First-principles data

compound  space group  case  functional  EA (semi-local DFT) [eV]  semilocal IP [eV]
ZnIn2TeS3  P2/m  (001)-oriented surface  r2SCAN+rVV10  4.58  5.92